First-principles data

crystal; symmetry; case; functional; remark; result
amorphous In-Ga-Zn oxide (In:Ga:Zn = 2:2:1); -; "In atom (bonded to 6 O; 3.84 Å from the defect) at interstitial H (charge +1; as a hydroxyl; nearest metals Ga at 2.3 Å, Ga at 2.4 Å, Ga at 2.6 Å, Zn at 2.7 Å and In at 2.7 Å)"; r2SCAN meta-GGA; "not checked against measurements; a learned potential made the glass; without the cell's charged background, about 0.2 eV higher per unit of positive charge; with the core hole its sign may differ"; "initial-state In 1s core-level binding energy shift relative to the In average in the defect-free film -0.57 eV; In 1s binding energy shift without final-state effects, relative to the same atom in the absence of the defect 0.00 eV"
gas-phase reaction [NbMe5]2 → 2 NbMe5; -; -; ωB97M(2)//PBE0-D3(BJ); "not checked against measurements; the dimer is a loose pair"; heat of dissociation at 298 K 12.1 kJ/mol
unsupported 6-cation-layer HfO₂ (001) slab cleaved from the monoclinic P21/c phase; -; 26 Å² surface cell, 1 × (one O swapped for 2 Cl) on each of the top and bottom faces; HSE06 on r²SCAN+rVV10 geometries; "not checked against measurements; the k-mesh can miss a band edge"; "IP (average of both sides) 8.99 eV; EA (average of both surfaces) 3.46 eV; calculated electronic band gap (counting any surface states) 5.5 eV"
adsorption of Si₂H₆ on Ta-terminated θ-TaN(0001) (bare); -; intact molecule, surface coverage 1.12 nm^-2; RPBE; "partly dissociated, with a bond stretched by over 18%; the surface is metastable, as it has a lower form; at best metastable, as a reacted form is lower in r2SCAN+rVV10"; shortest Si_ads–Ta_surf bond distance 2.59 Å
FSG dielectric (SiOF) with [F] = 7 at.% (Si₃₆F₈O₆₈); -; one Kr atom, diffusion bottleneck of a single cell, in an Si11O11 ring, centered 2.11 Å from the closest atom of the guest-free glass, closest contact d(Kr–O) = 2.88 Å; r²SCAN+rVV10; "not checked against measurements; the glass is a bond-switching model"; "energy barrier for permeation from the gas phase to the highest saddle point on the most favourable path through the glass 0.92 eV; activation energy for diffusion, from the most stable site to the top of the easiest path through the glass 1.20 eV; change in the permeation barrier due to zero-point motion 0.01 eV"
hydroxylated m-ZrO₂(1̄11) with 4.5 × 10¹⁴ bridging OH/cm²; -; "reaction [C4H8O]H* + Hf(NMe2)4 → [C4H8O]Hf(NMe2)3* + HNMe2 (Hf(NMe2)4 = tetrakis(dimethylamido)hafnium) at a full inhibitor layer of butanal (bound by butanal + H* → C4H9O*; 3.0 per nm²), 1.33 nm² supercell, gas pressure 10 Pa"; transition-state theory on ωB97M-V//r²SCAN+rVV10; "not checked against measurements; from a constrained structure, not a true saddle; the top may be a constrained point on the way into the layer; with estimated vibrations"; "log10 of net reaction events per site per second at 150 °C, disregarding competing reactions -5.5; log10 of net reaction events per site per second at 250 °C, disregarding competing reactions -5.9; log10 of net reaction events per site per second at 350 °C, disregarding competing reactions -6.1"
H-covered Si(001)-2×1, with its top three layers of Ge; -; reaction H* + H* → H2(g) (recombinative desorption) with one atom from each of two neighbouring top atoms that aren't dimerised (GeH-H and GeH-H), cell cross-section 2.36 nm² parallel to the surface; RPBE//r²SCAN+rVV10; "r2SCAN+rVV10 missed its lab check on barriers; a lower path may exist"; "reaction barrier 1.95 eV; backward barrier from the adsorbed products 2.29 eV"
a-AlF₃; -; reaction Al* + 3 F* → Al vacancy + AlF3(g) at a top Al atom (originally bonded to 5 F), simulation cell with a 1.39 nm² cross-section parallel to the surface; ωB97M-V//r²SCAN+rVV10; "not checked against measurements; one site of one small amorphous model"; desorption energy (E_des) of the etch product 4.20 eV
HfGeTe; P4/nmm; r2SCAN-optimized geometry; PBEsol + Boltzmann transport with a constant mean free path; "the same calculation in r2SCAN missed its lab check; so anisotropic that a polycrystal's value can lie far from the mean"; "apparent carrier density 1/(e·abs(⟨R_H⟩)) at 295 K 0.678 ×10²² cm⁻³; μ_Hall/ℓ (T = 295 K, MFP ℓ in nm) 3.05 cm2/V·s"
vacancy-compensated Mg-doped Pca2₁ Hf₀.₅Zr₀.₅O₂, Mg on 3.12% of cation sites and vacancies on 1.56% of O sites; -; (001) epitaxial film, biaxial strain of -2%, alloy modelled by one Zr₁₆Hf₁₅MgO₆₃ SQS, spatially uniform switching via a tetragonal structure; r²SCAN+rVV10; "this method missed its lab check; real films switch at far lower fields"; "forward intrinsic coercive field (maximum-slope estimate from the switching path) 11.8 MV/cm; intrinsic E_c from the steepest slope of the path (backward) 10.6 MV/cm"
hydroxylated anatase TiO₂(001), with 4.7 terminal OH per nm²; -; etch step HCl(g) → Cl (on 1 Ti) + H (on 1 O) (HCl splitting its H-Cl bond, starting over Ti and O), simulation cell with a 1.28 nm² cross-section parallel to the surface; r²SCAN+rVV10; not checked against measurements; "E_ads before reaction (negative = bound) -0.29 eV; reaction energy relative to the separated reactants -0.46 eV"
gas-phase dissociative electron attachment e⁻ + AlMe2I → AlMeI⁻ + CH3; -; -; PBE0-D3(BJ)//ωB97X-D3(BJ); not checked against measurements; thermodynamic energy threshold E_thr at 0 K 1.66 eV
PH₃ on bare TiN(111) (Ti termination); -; coverage 1.08 per nm², reacted: split into PH (on Ti) and 2 × H (on Ti), 2 P-H bonds opened; vdW-DF2; "the same calculation in r2SCAN+rVV10 missed its lab check; other products may be lower"; reactive adsorption energy relative to the gas-phase molecule (negative = exothermic) -4.67 eV
zinc-blende GaAs; F-43m; B on As's site, charge 0, C3v symmetry, local vibrational mode: the 2nd highest of 2; r2SCAN meta-GGA; less sure, as it changed much in a smaller cell; harmonic vibrational frequency shift on substituting ¹⁰B for the defect's ¹¹B 13.3 cm^-1
a-InGaZnO (In:Ga:Zn = 4:2:3); -; "O atom (bonded to 1 In, 1 Ga and 2 Zn; 3.97 Å from the defect) at interstitial H (charge -1; as a hydroxyl; nearest metals Zn at 2.4 Å, Zn at 2.4 Å, Ga at 2.5 Å, Zn at 2.6 Å and Ga at 2.8 Å)"; r2SCAN meta-GGA; "such values missed their lab check; a learned potential made the glass; it may ionize in a larger cell; metals trap two of the electrons, and in HSE06 such forms are almost never as stable as charge +1"; "¹⁷O NMR quadrupolar coupling parameter C_Q -2.57 MHz; EFG asymmetry parameter η 0.09"
PtS₂ bilayer with antiparallel layers shifting laterally from AbC AcB to AbC BaC stacking order; -; strain: -4% biaxial, stacking order: bottom → top, anions: uppercase; DFT-LDA; not checked against measurements; "in-plane lattice constant held at that of the equally strained single layer 3.378 Å; change in the electrostatic potential discontinuity, top-side minus bottom-side vacuum -256.2 mV; half the magnitude of the change in 2D out-of-plane polarization on switching 1.134 pC/m; interlayer sliding barrier 23.24 meV per unit cell; interlayer slip barrier per unit interface area 2.352 meV/Å^2; maximum interlayer shear stress 624 MPa"